Calculated properties

r2SCAN gives BaCaCdAs2(100) surface (Cmc2_1, orthorhombic) (t_film = 6.6 Å) an ionization potential of 3.77 eV.

HSE06 gives a nanosheet of ordered Sb2S0.5Te2.5 an ionization potential of 5.11 eV.

EV93 gives the (010) surface of PbS (P21/m) (8.0 Å film) an ionization potential of 4.35 eV. When PbS (Fm-3m) is measured, the ionisation energy is 5 eV (photoemission threshold).

HSE03 gives Ag5Te2Se(110) surface (C2/c, monoclinic) (t_film = 8.7 Å) an ionization potential of 5.54 eV.